Simulation summary

| crystal | space group | case | method | result |
|---|---|---|---|---|
| monoclinic aluminum niobate | C2/m | Si at the Al position | the study of a defect (r²SCAN, against HSE06's band edges, with one trapped carrier's self-interaction removed) | ΔH_f of the defect at E_F = E_VBM + E_g/2 in its most favorable growth limit -0.53 eV |
| LuAP (LuAP) | - | Sc in an interstitial position | the study of a defect (r²SCAN, against HSE06's band edges) | ΔH_f of the defect at E_F = E_VBM + E_g/2 in its most favorable growth limit 7.31 eV; energy to form the interstitial from its elemental reservoir at a mid-gap Fermi level 5.91 eV |
| ordered CdGeAs0.5P1.5 | C2 | In at the Ge position | the study of a defect (r²SCAN, against HSE06's band edges) | ΔH_f of the defect at E_F = E_VBM + E_g/2 in its most favorable growth limit 0.50 eV; formation energy of the defect on its preferred site (Fermi level at midgap, most favourable chemical potentials) 0.50 eV |
| dolomite-type SrSn(BO3)2 | R-3 | interstitial Cu | the study of a defect (r²SCAN, against HSE06's band edges) | ΔH_f of the defect at E_F = E_VBM + E_g/2 in its most favorable growth limit 2.26 eV; energy to form the interstitial from its elemental reservoir at a mid-gap Fermi level 2.26 eV |
| germanium diselenide | Fdd2 | Ga at the Ge position | the study of a defect (r²SCAN+rVV10, against HSE06's band edges, with one trapped carrier's self-interaction removed) | ΔH_f of the defect at E_F = E_VBM + E_g/2 in its most favorable growth limit 0.34 eV; formation energy of the defect on its preferred site (Fermi level at midgap, most favourable chemical potentials) 0.34 eV |
| Cu2InAlSeS3 | P1 | Cd on In's site | the study of a defect (r²SCAN, against HSE06's band edges) | ΔH_f of the defect at E_F = E_VBM + E_g/2 in its most favorable growth limit 0.16 eV |
| thulium(III) sulfide | P21/m | Cd at the Tm position | the study of a defect (r²SCAN, against HSE06's band edges, with one trapped carrier's self-interaction removed) | ΔH_f of the defect at E_F = E_VBM + E_g/2 in its most favorable growth limit 0.71 eV |
| ordered Sb2Se2.25S0.75 | P-1 | Sn at the Sb position | the study of a defect (r²SCAN+rVV10, against HSE06's band edges) | ΔH_f of the defect at E_F = E_VBM + E_g/2 in its most favorable growth limit 0.38 eV |
| Sr5Ga6O14 | P21/c | N in an interstitial position | the study of a defect (r²SCAN, against HSE06's band edges) | ΔH_f of the defect at E_F = E_VBM + E_g/2 in its most favorable growth limit 4.38 eV; energy to form the interstitial from its elemental reservoir at a mid-gap Fermi level 3.35 eV |
| Hg2ZnSe3 | Cc | Cl in an interstitial position | the study of a defect (r²SCAN+rVV10, against HSE06's band edges) | ΔH_f of the defect at E_F = E_VBM + E_g/2 in its most favorable growth limit 1.24 eV; energy to form the interstitial from its elemental reservoir at a mid-gap Fermi level -0.07 eV |
| Tl4ThTe4 | C2/m | I at the Te position | the study of a defect (r²SCAN, against HSE06's band edges) | ΔH_f of the defect at E_F = E_VBM + E_g/2 in its most favorable growth limit 0.44 eV |
| SrO3 | Aea2 | Li on Sr's site | the study of a defect (r²SCAN, against HSE06's band edges, with one trapped carrier's self-interaction removed) | ΔH_f of the defect at E_F = E_VBM + E_g/2 in its most favorable growth limit -0.17 eV |